SnPtS2Se2 (space group Pm), 2D sheet, 2L
functional: r²SCAN
remark: doubtful
ionisation energy: 5.46 eV

Ba4Mg2In2Si3Ge (space group Fmm2), Ge_Mg[0] center (next to 1 Ge and 2 Si), cell size N_atoms = 24
functional: PBE
near-Fermi-level density of states (DOS, window half-width ≈ 0.4 eV): 0.399 states/eV per atom